Simulation summary

Compound, Space group, System, experiment, Theory, Remark, Surface energy [J/m²]
AgAl₃, C2/m, "(001) surface, film thickness 4.8 Å", -, GGA-PBE, doubtful: it includes the strain energy of another functional's geometry, 0.9
bcc Fe, -, "(001) surface, film thickness 4.2 Å", Fe (Im-3m): mean surface energy = 1.95 J/m² (in ultra high vacuum or helium), GGA-PBEsol, -, 3.0
Nb₂Si₆V, C222, "(001) surface, film thickness 13.0 Å", -, r2SCAN meta-GGA, doubtful: it includes the strain energy of another functional's geometry, 2.3
PdSiTi, F4̄3m, "(110) surface, film thickness 10.3 Å", -, PET-OMat-S (machine-learned potential), -, 1.9
monteponite (CdO), -, "(001) surface, film thickness 21.5 Å", "CdO (Fm-3m): mean surface energy = 0.5 J/m² (rough surface enthalpy from heat of dissolution of powder, heat of solution calorimetry)", GGA-PBEsol, doubtful: it includes the strain energy of another functional's geometry, 0.8
CN₂Ti₂V, P3m1, "(112̄0) surface, film thickness 5.9 Å", -, r2SCAN meta-GGA, doubtful: it includes the strain energy of another functional's geometry, 3.0
Al₂AsInN₂, P3m1, "(112̄0) surface, film thickness 5.2 Å", -, GGA-PBEsol, -, 0.9
Hf₅Sr, P2/m, "(110) surface, film thickness 5.6 Å", -, r2SCAN meta-GGA, -, 1.0
ordered Cd₀.₂Zn₀.₈Se, I4̄m2, "(100) surface, film thickness 8.2 Å", -, SevenNet-l3i5 (machine-learned potential), -, 0.3
Si₄TiW, F222, "(110) surface, film thickness 8.1 Å", -, vdW-DF2, doubtful: it includes the strain energy of another functional's geometry, 1.8
ThCr2Si2-type As₂BaRh₂, -, "(101) surface, film thickness 11.5 Å", -, GGA-PBEsol, -, 1.0
AuNiSn₂, P3̄m1, "(112̄0) surface, film thickness 4.2 Å", -, r2SCAN meta-GGA, doubtful: it includes the strain energy of another functional's geometry, 0.8
Hf5ZrN6, C2/m, "(100) surface, 13.5 Å film", -, GGA-PBEsol, -, 1.7
AsGaInP, Pmn2₁, "(100) surface, film thickness 4.1 Å", -, SevenNet-l3i5+D3(BJ) (machine-learned potential), -, 0.7
rutile GeO2, P42/mnm, "(100) surface, 11.1 Å film", -, GGA-PBE, doubtful: it includes the strain energy of another functional's geometry, 0.9
CGeO₂Pt₂, Pc, "(010) surface, film thickness 5.4 Å", -, GGA-PBEsol, -, 0.5
chalcopyrite CuGaSe₂, I4̄2d, "(110) surface, film thickness 4.0 Å", -, GGA-PBE, -, 0.3
BaAl2P2, P63/mmc, "(11-20) surface, 4.0 Å film", -, BLYP, -, 0.4
hcp Ti, -, "(112̄0) surface, film thickness 8.8 Å", Ti (P63/mmc): mean surface energy = 1.7 J/m², GGA-PBE, -, 1.9
beta-NaFeO2-type GeN₂Zn, -, "(100) surface, film thickness 11.0 Å", -, optB88-vdW, doubtful: it includes the strain energy of another functional's geometry, 1.8
D019 Mg₀.₇₅Cd₀.₂₅, -, "(101̄1) surface, film thickness 3.7 Å", -, DFT-LDA, -, 0.9
ordered In₀.₅Ga₀.₅Sb, Pmn2₁, "(100) surface, film thickness 8.8 Å", -, MACE-MPA-0+D3(BJ) (machine-learned potential), -, 0.6
Mo₂Nb₂W, R3̄m, "(0001) surface, film thickness 9.2 Å", -, GGA-PBEsol, -, 3.5
YScAlN3, P3m1, "(11-20) surface, 8.0 Å film", -, PET-OMAD-S+D3(BJ) (machine-learned potential), -, 2.9